Formula  Space group  Theory  Computed E_CBM − E_VBM over the mesh k-points only (may exceed the true E_g, taken as 0 if below 0.1 eV) [eV]
MnNa2O4Sn  Pmn21  PBE+U  1.08
BaCrKO3  Cmce  r²SCAN  0.55